First-principles data

## cubic LaAlO3 (Pm-3m), -3% uniaxial strain along [111]
SevenNet-l3i5 (machine-learned potential) results
min. optical phonon freq. at Γ (imag. as negative): 119.1 cm^-1

## wurtzite CdSe (P6$_3$mc), under uniaxial strain of +3% in the [11$\bar{2}$0] direction
DFT-LDA results
min. optical phonon freq. at Γ (imag. as negative): 31.43 cm^-1

## ordered InTe$_{0.5}$Se$_{0.5}$, nanosheet, in-plane ε$_{xx}$ = ε$_{yy}$ = +2.25%
r2SCAN+SOC results
min. optical phonon freq. at Γ (imag. as negative): 35.17 cm^-1

## AsAuNa (P6$_3$/mmc)
PET-MAD-S 1.6 (machine-learned potential) results
min. optical phonon freq. at Γ (imag. as negative): 23.38 cm^-1

## C (Fmmm), +2% uniaxial strain along [100], other dimensions held
optB88-vdW results
min. optical phonon freq. at Γ (imag. as negative): 845.8 cm^-1

## B1 AsSc, biaxially strained by -2% in the (001) plane
PET-OMat-S (machine-learned potential) results
min. optical phonon freq. at Γ (imag. as negative): 208.7 cm^-1

## Ge$_2$SbScTe$_5$ (R3m)
rev-vdW-DF2 results
min. optical phonon freq. at Γ (imag. as negative): 25.10 cm^-1

## Co$_3$Fe$_4$Ni (P4/mmm)
EAM (force field) results
min. optical phonon freq. at Γ (imag. as negative): 78.06 cm^-1